First-principles data

With GW (G₀W₀@PBE), we obtain for AlN (aluminum nitride) in Fm-3m (+3.6% shear strain between [001] and [110]) a computed band gap of 5.59 eV. In experiments on unstrained AlN (wurtzite, P63mc), the band gap is 6.2 eV (300 K, direct).